Relaxed structures from a DFT study of Al(hfac)I2 adsorbed on Al/Cu-terminated θ-CuAl2(101)

They can include metastable forms and reference structures, such as a clean host or a free molecule. Learned potentials proposed many of the starting structures, and made any amorphous part.

A slab (Al65C5Cu32F6HI2O2), relaxed in rev-vdW-DF2 with the first 40 atoms held:
113
Lattice="14.366 0 0 -5.9777 13.0633 0 0 0 25" pbc="T T F"
Al 4.841 0.175 6
Al 9.481 1.808 6
Al -0.245 3.441 6
Al 4.395 5.074 6
Al 9.035 6.707 6
Al -0.691 8.339 6
Al 3.949 9.972 6
Al 8.589 11.605 6
Cu 0.677 1.055 6.348
Cu 5.317 2.688 6.348
Cu 9.958 4.321 6.348
Cu 0.232 5.954 6.348
Cu 4.872 7.587 6.348
Cu 9.512 9.22 6.348
Cu -0.214 10.852 6.348
Cu 4.426 12.485 6.348
Al 12.49 0.901 6.696
Al 2.764 2.534 6.696
Al 7.404 4.167 6.696
Al -2.322 5.8 6.696
Al 2.318 7.433 6.696
Al 6.958 9.066 6.696
Al -2.768 10.699 6.696
Al 1.872 12.332 6.696
Al 7.045 1.556 7.896
Al 11.685 3.189 7.896
Al 1.959 4.822 7.896
Al 6.599 6.455 7.896
Al -3.127 8.088 7.896
Al 1.513 9.721 7.896
Al 6.153 11.353 7.896
Al -3.573 12.986 7.896
Cu 4.492 1.402 8.244
Cu 9.132 3.035 8.244
Cu -0.594 4.668 8.244
Cu 4.046 6.301 8.244
Cu 8.686 7.934 8.244
Cu -1.04 9.567 8.244
Cu 3.6 11.2 8.244
Cu 8.24 12.833 8.244
Al 10.061 0.659 8.577
Al 0.333 2.276 8.603
Al 4.949 3.912 8.582
Al 9.595 5.543 8.58
Al -0.173 7.165 8.594
Al 4.496 8.823 8.611
Al 9.141 10.447 8.58
Al -0.579 12.067 8.599
Al 7.392 4.129 9.747
Al 2.259 7.428 9.651
Al 1.869 12.325 9.705
Al 12.482 0.846 9.77
Al -2.354 5.734 9.766
Al 6.94 9.016 9.755
Al -2.797 10.628 9.767
Al 2.741 2.479 9.851
Cu 3.628 0.082 10.13
Cu 8.289 1.744 10.13
Cu -1.44 3.357 10.148
Cu 3.198 4.959 10.135
Cu 7.841 6.632 10.149
Cu -1.895 8.252 10.158
Cu 2.741 9.912 10.229
Cu 7.38 11.515 10.152
Al 5.722 1.539 10.494
Al 10.37 3.159 10.516
Al 5.303 6.479 10.505
Al 9.924 8.053 10.517
Al 0.184 9.685 10.506
Al 4.829 11.332 10.527
Al -4.894 12.923 10.495
Al 0.684 4.773 10.563
Al 0.26 2.189 11.611
Al 4.935 3.856 11.613
Al -0.163 7.081 11.634
Al -0.666 12.04 11.626
Al 9.938 0.579 11.693
Al 9.535 5.472 11.679
Al 9.07 10.363 11.677
Al 4.435 8.781 11.797
Cu 7.416 0.404 11.989
Cu 12.077 1.971 12.033
Cu 7.015 5.26 12.025
Cu -2.724 6.864 12.037
Cu 6.549 10.142 12.039
Cu -3.188 11.744 12.031
Al 2.957 6.292 12.085
Cu 1.898 8.483 12.06
Cu 2.39 3.603 12.191
Al 7.482 2.885 12.346
Al 1.855 11.124 12.324
Al 2.73 1.148 12.363
Al 12.075 4.476 12.363
Al 7.047 7.772 12.378
Al -2.753 9.367 12.374
Al 6.498 12.643 12.37
O 2.954 5.911 13.839
C 2.418 4.55 14.05
Al 2.304 7.578 14.432
F 4.672 3.818 14.501
H 0.546 3.634 14.739
C 1.071 4.587 14.669
I 0.934 10.204 14.664
C 3.401 3.888 15.009
C 0.478 5.669 15.233
F 3.021 2.619 15.307
O 0.942 6.921 15.331
F -1.755 6.471 15.411
I 4.472 8.498 15.442
F -1.448 4.328 15.726
C -0.88 5.55 15.9
F 3.511 4.562 16.182
F -0.786 5.766 17.233

A slab (Al65C5Cu32F6HI2O2), relaxed in rev-vdW-DF2 with the first 40 atoms held:
113
Lattice="14.366 0 0 -5.9777 13.0633 0 0 0 25" pbc="T T F"
Al 4.841 0.175 6
Al 9.481 1.808 6
Al -0.245 3.441 6
Al 4.395 5.074 6
Al 9.035 6.707 6
Al -0.691 8.339 6
Al 3.949 9.972 6
Al 8.589 11.605 6
Cu 0.677 1.055 6.348
Cu 5.317 2.688 6.348
Cu 9.958 4.321 6.348
Cu 0.232 5.954 6.348
Cu 4.872 7.587 6.348
Cu 9.512 9.22 6.348
Cu -0.214 10.852 6.348
Cu 4.426 12.485 6.348
Al 12.49 0.901 6.696
Al 2.764 2.534 6.696
Al 7.404 4.167 6.696
Al -2.322 5.8 6.696
Al 2.318 7.433 6.696
Al 6.958 9.066 6.696
Al -2.768 10.699 6.696
Al 1.872 12.332 6.696
Al 7.045 1.556 7.896
Al 11.685 3.189 7.896
Al 1.959 4.822 7.896
Al 6.599 6.455 7.896
Al -3.127 8.088 7.896
Al 1.513 9.721 7.896
Al 6.153 11.353 7.896
Al -3.573 12.986 7.896
Cu 4.492 1.402 8.244
Cu 9.132 3.035 8.244
Cu -0.594 4.668 8.244
Cu 4.046 6.301 8.244
Cu 8.686 7.934 8.244
Cu -1.04 9.567 8.244
Cu 3.6 11.2 8.244
Cu 8.24 12.833 8.244
Al 10.04 0.641 8.588
Al 0.341 2.281 8.598
Al 4.936 3.919 8.588
Al 9.574 5.552 8.589
Al -0.149 7.162 8.604
Al 4.503 8.807 8.597
Al 9.164 10.461 8.576
Al -0.585 12.065 8.593
Al 2.279 7.406 9.698
Al 6.944 9.079 9.668
Al 12.479 0.854 9.763
Al 7.382 4.109 9.761
Al -2.348 5.742 9.756
Al -2.782 10.635 9.769
Al 1.861 12.281 9.763
Al 2.75 2.494 9.854
Cu 3.632 0.076 10.136
Cu 8.277 1.722 10.141
Cu -1.434 3.364 10.147
Cu -1.89 8.252 10.149
Cu 2.753 9.9 10.139
Cu 7.388 11.536 10.143
Cu 3.193 5.008 10.202
Cu 7.822 6.646 10.196
Al 5.737 1.465 10.505
Al 10.373 3.138 10.509
Al 5.278 6.441 10.512
Al 9.923 8.065 10.515
Al 0.19 9.698 10.501
Al 4.822 11.36 10.498
Al -4.894 12.924 10.486
Al 0.68 4.789 10.558
Al 4.95 3.811 11.534
Al 0.26 2.198 11.619
Al 9.579 5.472 11.588
Al 9.958 0.596 11.679
Al -0.138 7.108 11.651
Al 4.418 8.782 11.695
Al 9.04 10.357 11.689
Al -0.67 12 11.679
Cu 7.436 0.319 12.041
Cu 12.085 1.986 12.029
Cu -2.699 6.869 12.032
Cu 1.894 8.536 11.998
Cu 6.501 10.216 12.011
Cu -3.199 11.732 12.037
Cu 7.026 5.2 12.051
Cu 2.412 3.619 12.183
Al 7.034 7.908 12.207
Al 2.685 1.125 12.337
Al 2.74 6.294 12.312
Al 7.414 2.791 12.361
Al 12.069 4.481 12.358
Al -2.76 9.361 12.358
Al 1.88 11.011 12.354
Al 6.516 12.675 12.372
O 3.259 5.749 14.004
C 2.717 4.324 14.106
F 0.5 5.267 14.237
H 3.713 2.401 14.601
I 6.886 6.479 14.608
C 3.663 3.456 14.872
C 1.408 4.463 14.875
F 0.824 3.255 15.046
Al 4.265 6.454 15.33
C 4.425 3.866 15.909
I 3.622 8.743 16.006
F 5.284 1.648 16.148
F 1.565 5.015 16.114
F 6.676 3.315 16.411
O 4.476 5.107 16.418
C 5.385 2.918 16.604
F 5.171 2.898 17.937

A slab (Al65C5Cu32F6HI2O2), relaxed in rev-vdW-DF2 with the first 40 atoms held:
113
Lattice="14.366 0 0 -5.9777 13.0633 0 0 0 25" pbc="T T F"
Al 4.841 0.175 6
Al 9.481 1.808 6
Al -0.245 3.441 6
Al 4.395 5.074 6
Al 9.035 6.707 6
Al -0.691 8.339 6
Al 3.949 9.972 6
Al 8.589 11.605 6
Cu 0.677 1.055 6.348
Cu 5.317 2.688 6.348
Cu 9.958 4.321 6.348
Cu 0.232 5.954 6.348
Cu 4.872 7.587 6.348
Cu 9.512 9.22 6.348
Cu -0.214 10.852 6.348
Cu 4.426 12.485 6.348
Al 12.49 0.901 6.696
Al 2.764 2.534 6.696
Al 7.404 4.167 6.696
Al -2.322 5.8 6.696
Al 2.318 7.433 6.696
Al 6.958 9.066 6.696
Al -2.768 10.699 6.696
Al 1.872 12.332 6.696
Al 7.045 1.556 7.896
Al 11.685 3.189 7.896
Al 1.959 4.822 7.896
Al 6.599 6.455 7.896
Al -3.127 8.088 7.896
Al 1.513 9.721 7.896
Al 6.153 11.353 7.896
Al -3.573 12.986 7.896
Cu 4.492 1.402 8.244
Cu 9.132 3.035 8.244
Cu -0.594 4.668 8.244
Cu 4.046 6.301 8.244
Cu 8.686 7.934 8.244
Cu -1.04 9.567 8.244
Cu 3.6 11.2 8.244
Cu 8.24 12.833 8.244
Al 10.027 0.645 8.574
Al 0.324 2.291 8.583
Al 4.957 3.925 8.565
Al 9.591 5.55 8.594
Al -0.147 7.179 8.58
Al 4.476 8.812 8.582
Al 9.127 10.449 8.581
Al -0.557 12.072 8.651
Al 12.475 0.903 9.721
Al 2.763 2.5 9.723
Al 7.37 4.127 9.738
Al 6.929 9.003 9.715
Al -2.794 10.622 9.733
Al -2.333 5.752 9.762
Al 2.285 7.392 9.756
Al 1.891 12.287 9.851
Cu 3.196 5.02 10.117
Cu 7.825 6.626 10.141
Cu 3.612 0.115 10.199
Cu 8.261 1.731 10.174
Cu -1.434 3.371 10.154
Cu -1.912 8.242 10.153
Cu 2.727 9.901 10.176
Cu 7.381 11.553 10.179
Al 5.71 1.54 10.533
Al 10.33 3.196 10.489
Al 0.636 4.789 10.51
Al 5.264 6.46 10.494
Al 9.923 8.02 10.504
Al 0.153 9.658 10.486
Al 4.794 11.334 10.523
Al 0.993 0.013 10.56
Al 9.99 0.602 11.595
Al 4.891 3.875 11.627
Al 9.074 10.349 11.59
Al 9.49 5.494 11.686
Al -0.222 7.093 11.665
Al 4.388 8.737 11.689
Al -0.67 11.999 11.66
Al 0.181 2.349 11.897
Cu 2.399 3.618 11.928
Cu 6.504 10.102 11.937
Cu 11.979 2.023 11.978
Cu 6.963 5.28 12.026
Cu 1.863 8.489 12.034
Cu -3.203 11.732 11.96
Cu 7.38 0.386 12.097
Cu -2.743 6.856 12.052
Al 7.41 2.921 12.32
Al 2.338 6.12 12.333
Al 6.937 7.75 12.344
Al 6.548 12.672 12.275
Al 2.595 1.187 12.432
Al 12.005 4.469 12.364
Al -2.792 9.362 12.356
Al 1.752 10.935 12.37
O 0.224 2.071 13.829
O 7.095 12.909 14.08
C 1.368 1.28 14.247
Al 12.812 1.731 14.186
I 2.948 12.587 14.285
C 8.212 12.397 14.742
F 7.222 10.234 14.838
C -4.969 13.031 14.807
F 2.401 3.341 14.916
C 2.138 2.072 15.304
H -4.186 12.537 15.387
F 3.332 1.462 15.558
C 7.904 11.172 15.558
F 9.023 10.586 16.034
I 11.944 2.364 16.434
F 1.476 2.16 16.487
F 7.112 11.482 16.616

A slab (Al65C5Cu32F6HI2O2), relaxed in rev-vdW-DF2 with the first 40 atoms held:
113
Lattice="14.366 0 0 -5.9777 13.0633 0 0 0 25" pbc="T T F"
Al 4.841 0.175 6
Al 9.481 1.808 6
Al -0.245 3.441 6
Al 4.395 5.074 6
Al 9.035 6.707 6
Al -0.691 8.339 6
Al 3.949 9.972 6
Al 8.589 11.605 6
Cu 0.677 1.055 6.348
Cu 5.317 2.688 6.348
Cu 9.958 4.321 6.348
Cu 0.232 5.954 6.348
Cu 4.872 7.587 6.348
Cu 9.512 9.22 6.348
Cu -0.214 10.852 6.348
Cu 4.426 12.485 6.348
Al 12.49 0.901 6.696
Al 2.764 2.534 6.696
Al 7.404 4.167 6.696
Al -2.322 5.8 6.696
Al 2.318 7.433 6.696
Al 6.958 9.066 6.696
Al -2.768 10.699 6.696
Al 1.872 12.332 6.696
Al 7.045 1.556 7.896
Al 11.685 3.189 7.896
Al 1.959 4.822 7.896
Al 6.599 6.455 7.896
Al -3.127 8.088 7.896
Al 1.513 9.721 7.896
Al 6.153 11.353 7.896
Al -3.573 12.986 7.896
Cu 4.492 1.402 8.244
Cu 9.132 3.035 8.244
Cu -0.594 4.668 8.244
Cu 4.046 6.301 8.244
Cu 8.686 7.934 8.244
Cu -1.04 9.567 8.244
Cu 3.6 11.2 8.244
Cu 8.24 12.833 8.244
Al 10.039 0.655 8.596
Al 0.306 2.278 8.586
Al 4.93 3.895 8.596
Al 9.605 5.56 8.573
Al -0.111 7.174 8.601
Al 4.483 8.812 8.59
Al 9.142 10.445 8.583
Al -0.586 12.064 8.602
Al 7.378 4.179 9.681
Al 6.936 9.026 9.744
Al 1.841 12.337 9.711
Al 12.48 0.854 9.768
Al 2.734 2.47 9.771
Al -2.339 5.74 9.767
Al -2.797 10.633 9.762
Al 2.301 7.389 9.862
Cu 3.635 0.093 10.15
Cu 3.192 4.984 10.139
Cu 7.838 6.641 10.146
Cu 7.387 11.534 10.149
Cu 8.275 1.757 10.162
Cu -1.45 3.356 10.154
Cu -1.897 8.252 10.15
Cu 2.745 9.899 10.19
Al 5.71 1.575 10.484
Al 10.371 3.178 10.511
Al 0.654 4.746 10.483
Al 5.276 6.423 10.512
Al 9.917 8.063 10.513
Al 0.226 9.624 10.526
Al 4.83 11.341 10.521
Al -4.891 12.952 10.511
Al -0.622 11.976 11.548
Al -0.198 7.058 11.59
Al 4.486 8.751 11.59
Al 9.972 0.59 11.666
Al 0.24 2.203 11.669
Al 4.899 3.873 11.675
Al 9.51 5.482 11.675
Al 9.078 10.379 11.669
Cu 7.398 0.425 12.041
Cu 12.076 1.981 12.042
Cu 2.362 3.578 12.042
Cu 6.971 5.31 12.032
Cu -2.739 6.871 12.036
Cu 6.56 10.162 12.022
Cu -3.167 11.763 12.031
Al 7.595 3.015 12.23
Cu 1.918 8.502 12.189
Al 2.056 11.123 12.211
Al 2.769 1.193 12.369
Al 12.045 4.484 12.37
Al 2.271 6.038 12.356
Al 7.025 7.794 12.351
Al -2.772 9.372 12.373
Al 6.525 12.66 12.376
O 2.189 10.797 13.998
C 1.863 9.312 14.098
F 4.219 8.897 14.432
H -0.069 8.274 14.466
I 6.482 0.945 14.569
C 0.535 9.132 14.759
C 2.971 8.742 14.972
F 2.79 7.421 15.199
Al 1.911 11.907 15.418
C 0.049 9.953 15.719
F -1.954 8.646 15.814
F -2.14 10.818 15.996
F 3.036 9.349 16.198
C -1.341 9.757 16.296
O 0.657 11.018 16.253
I 4.011 12.808 16.382
F -1.304 9.653 17.642
